Calculated properties

ScYO3 [P3m1] by PBE => formation energy from the elements -3.46 eV per atom
ScAl2 [Fd-3m], using the YAl2 cell parameters by PBE => ν (Hill average) 0.162, v_L (polycrystal) 6.582 km/s, S-wave velocity of the polycrystalline material 4.181 km/s, Debye temperature from elastic wave velocities 501.4 K